PtAl intermetallic (space group P2$_1$3, No. 198), free-standing wire, 0.95 nm across and running along [100],, wire stoichiometry Al$_{12}$Pt$_{12}$, 24 atoms in the 1D unit cell, temperature 300 K, axial current flow by RPBE on rescaled r²SCAN geometries (remark: not checked against measurements; very sensitive to the Fermi level) => ballistic conductance at -0.2 eV relative to the Fermi level 3.42 G₀, ballistic conductance at -0.1 eV relative to the Fermi level 1.91 G₀, ballistic conductance at +0.1 eV relative to the Fermi level 4.86 G₀, ballistic conductance at +0.2 eV relative to the Fermi level 3.25 G₀
Σ79 (10 7 3)[-111] symmetric tilt grain boundary in bcc Mo by DFT (r2SCAN) => largest interstitial void radius, measured to the nearest nucleus 2.13 Å
Si(111), with one H on each top Si atom, etch step (*Si)SiF3 + HF(g) + H2O(g) → *SiH + H2O(g) + SiF4(g) (HF breaking the last Si-Si back bond, with H2O as the proton's relay; once the site has reacted with 2 HF), 1.15 nm² cell by transition-state theory on r²SCAN+rVV10 (remark: this method missed its lab check on barriers; a lower path may exist) => base-10 logarithm of the forward rate constant in s⁻¹ at 25 °C, with the adsorbed state as the initial state -5.2, base-10 logarithm of the forward rate constant in s⁻¹ at 250 °C, with the adsorbed state as the initial state 2.3, base-10 logarithm of the forward rate constant in s⁻¹ at 600 °C, with the adsorbed state as the initial state 6.4
reaction WCl5(g) + 9/2 SiH2Cl2(g) → WSi2(s) + 5/2 SiCl2(g) + 9 HCl(g) by RPBE//rev-vdW-DF2 (remark: this method missed its lab check, putting depositions too far uphill) => reaction energy (electronic) 5.81 eV, reaction free energy at 200 °C with each gas at 1 bar 1.84 eV, reaction free energy at 300 °C with each gas at 1 bar 1.07 eV, reaction free energy at 400 °C with each gas at 1 bar 0.30 eV
AlH(CH$_3$)I adsorbed at the Al-terminated γ-TiAl(110) surface by RPBE//rev-vdW-DF2 (remark: the same calculation in rev-vdW-DF2 missed its lab check; some starts fell apart, so it may be short-lived) => adsorbate binding energy (negative = attractive) -1.24 eV, formation energy w.r.t. Al(s) + CH$_4$(g) + HI(g) + H$_2$(g) -1.14 eV
interstitial H at the metastable form of the coincidence interface of C54 TiSi2(001) with N-terminated TiN(111), one solute atom per 1.38 nm², matched at 7:19 surface cells, rotated by 4.2°, TiN strained by -3.1% and -3.6%, with a the shortest axis and c the longest by RPBE (remark: not checked against measurements; an idealized interface, with no sites tried inside the TiN; the clean interface may be only metastable) => segregation energy for the energetically preferred site, interstitial solute in bulk TiSi$_2$ as reference (negative = stable segregation) -0.65 eV
an adlayer of CN on Al-terminated Al3Ti(110), 1.4 nm² cell by rev-vdW-DF2 (remark: the surface itself rearranges; at best metastable in rev-vdW-DF2; may be far too high, as forms that rebuild the surface were set aside) => work function at a coverage of 10.0 per nm² 4.75 eV
a-InGaZnO$_4$ (cooling rate 3 K/ps), In atom (neighbours O at 2.05, 2.08, 2.08, 2.27 and 2.48 Å; nearest metal In at 3.17 Å; 4.04 Å from the defect) at an O vacancy (charge +1; the missing O was bonded to 2 In and 1 Zn; nearest metals In at 2.0 Å, In at 2.1 Å, Zn at 2.1 Å, Ga at 2.9 Å and Zn at 3.4 Å) by HSE06 on r²SCAN geometries (remark: not checked against measurements; a learned potential made the glass; this method's Ga and In couplings were 30 to 70% too small in two measured radicals; the isotropic part lacks core polarization; this form is never the stable one in HSE06) => isotropic hyperfine constant A$_{iso}$ of ¹¹⁵In 128 MHz, ¹¹⁵In HFCC (smallest-magnitude principal component) 124 MHz, second-strongest principal hyperfine coupling to the indium-115 nucleus 125 MHz, principal ¹¹⁵In hyperfine coupling constant of greatest magnitude 136 MHz
SiO$_2$ glass of ordinary density modelled by the bond-switching method, reaction Si-O + NH3 → Si-NH2 + H-O of one molecule with one Si-O bond, transition state for attack on a representative 1.61 Å Si–O bond, attacked Si coordinated by 4 O, leaving O by 2 Si at 132° to that bond by r²SCAN+rVV10 (remark: the glass is a bond-switching model; the attacked bond doesn't fully break) => QTAIM charge of the attacked Si center 3.24 e, Bader charge of the leaving oxygen -1.52 e, QTAIM charge of the molecule's N atom -1.55 e, Bader charge on the transferred H atom 0.63 e
CH$_2$C + N⁺ + 2e⁻ channel in the electron ionization of gas-phase CH$_2$CN, parent molecule: cyanomethyl radical by PBE0-D3(BJ)//ωB97X-D3(BJ) (remark: not checked against measurements) => reaction threshold energy from thermochemistry at 0 K 21.39 eV
CuAu-ordered Ga$_{0.5}$Al$_{0.5}$As, boron at an interstitial site ($\mathrm{B_{i}}$), ordered alloy, chemical potentials referenced to the elemental phases by rev-vdW-DF2 with HSE06 band edges (remark: a lower state may be missing; not checked against measurements) => formation energy (E$_F$ = E$_g$/2) 3.67 eV, equilibrium charge state for a mid-gap Fermi level 1 e
reaction cyclo[C(CH3)(SiI)CHCHCHCH]* → (MeCp)* + SiI* on Si-terminated ZrSi2(021) (axes c < a < b) by rev-vdW-DF2 (remark: this method missed its lab check) => E$_a$ from the adsorbed reactant 0.23 eV
bare C54-TiSi$_2$(001) slab, reaction [C4H9S]* + Hf(NMe2)4 → NMe2* + [C4H9S]Hf(NMe2)3 (Hf(NMe2)4 = tetrakis(dimethylamido)hafnium) at a full inhibitor layer of butanethiol (bound by BuSH → C4H9S* + H*; 5.1 per nm²), less one molecule per cell,, 1.57 nm² periodic slab model by optB88-vdW//r²SCAN+rVV10 (remark: not checked against measurements; from a constrained structure, not a true saddle; the slab has a lower form; the true top may be higher) => E$_{TS}$ − E(separated reactants) 1.43 eV, activation barrier from the adsorbed state 2.34 eV
pristine copper (111) substrate, Cl atom (bonded to Ta) of intact adsorbed TaCl5, θ = 1.14 nm⁻² by PBEsol ΔSCF on r²SCAN+rVV10 geometries (remark: its lab check passed, but had no case like this; a charge-transfer final state, so the main line may lie higher) => Cl 2p3/2 core-level binding energy relative to E$_F$ (calibrated against one experimental peak) 198.08 eV
oxygen vacancy near the a-Al$_2$O$_3$/a-In$_3$GaZn$_2$O$_8$ interface, interface 1, depth 3.2 Å into a-Al$_2$O$_3$, 3 aluminum neighbors by DFT (r2SCAN) (remark: one site in one model; one charge is only metastable; the same calculation in HSE06 missed its lab check) => (+1/0) charge transition level above the a-In$_3$GaZn$_2$O$_8$ VBM 1.91 eV
AlN(0001), with NH2 on three in four of the top Al atoms and NH3 on the rest, reaction N-H* + MoOCl4 → N-MoOCl3* + HCl, 1.00 nm² cell by r²SCAN+rVV10 (remark: this method missed its lab check on barriers; an electron probably moves on adsorption; other bonds change too; the adsorbed molecule is an ion; the polar slab has an unscreened field) => activation barrier from the adsorbed state 0.78 eV
clean NiAl(110), O atom (bonded to C, and to 2 Al of the surface) of intact adsorbed acetone, θ = 1.08 nm⁻² by r²SCAN ΔSCF on r²SCAN+rVV10 geometries (remark: not checked against measurements) => core-level O 1s binding-energy shift (relative to O bonded to C in gaseous acetone, after adding the adsorbate-free surface's work function) -1.78 eV, initial-state part of the O 1s shift (relative to O bonded to C in gaseous acetone, after adding the adsorbate-free surface's work function) 1.96 eV, final-state (screening) part of the O 1s shift (relative to O bonded to C in gaseous acetone, after adding the adsorbate-free surface's work function) -3.74 eV
fragmentation of gaseous YCl$_2$(SH) into YCl$_2$ and SH⁻ upon electron capture by B2GP-PLYP-D3(BJ)//ωB97X-D3(BJ) (remark: not checked against measurements) => reaction threshold energy from thermochemistry at 0 K 1.79 eV
metathesis reaction WCl$_6$(g) + SiH$_3$N(CH$_3$)$_2$(g) → W(N(CH$_3$)$_2$)Cl$_5$(g) + SiH$_3$Cl(g) by ωB97X-D3(BJ) => molar activation entropy from infinitely separated reactants along the singlet reaction path at 1 bar and 298 K -208.5 J/(mol K), zero-point vibrational energy contribution to the enthalpy of activation from separated reactants along the singlet path 12.7 kJ mol⁻¹
aqueous half-reaction [Fe(OH)3(H2O)3] + H⁺ + e⁻ ⇌ [Fe(OH)2(H2O)4] by r²SCAN-D4/SMD//B3LYP-D4 with 12 explicit outer waters (remark: the method's mean absolute error on like measurements is 0.30 V) => standard redox potential (vs. SHE) 0.03 V
substitutional Hf on one Al site 5.3 Å below the Al-terminated Al$_3$Ta(110) surface by r²SCAN+rVV10 on rescaled rev-vdW-DF2 geometries (remark: the same calculation in rev-vdW-DF2 missed its lab check on pure metals) => energy to replace one aluminum atom with hafnium using the elemental solids as reservoirs 1.37 eV
reaction Al(N(CH3)2)2(Cp)* → Al(N(CH3)2)2* + (Cp)* on Al-terminated RuAl(100) by optB88-vdW//rev-vdW-DF2 (remark: this method puts whole depositions too far uphill) => reaction energy E$_{rxn}$, non-interacting separate adsorbates 0.16 eV
Ge, antimony–vacancy pair ($\mathrm{Va_{Ge}}$–$\mathrm{Sb_{Ge}}$), spin state with total moment 2 μB for defect charge -1 and 1 μB for defect charge -2 by DD-r²SCAN (remark: the spin is unsure; depends on the cell's size) => mass-weighted lattice relaxation ΔQ between the -1 and -2 charge states 1.72 amu^½ Å, largest atom displacement on changing charge state, -1/-2 0.08 Å
an adatom of Ni on free-standing monolayer GaS by hybrid DFT (HSE06) (remark: not checked against measurements) => binding energy of the free neutral atom to the sheet (positive if bound) 1.70 eV